DFT results

InGaAl2O6 (R3); RPBE (remark: doubtful: it includes the strain energy of another functional's geometry); GaAlO3–InAlO3 mixing energy (R3c endmembers as reference) 9.234 meV/atom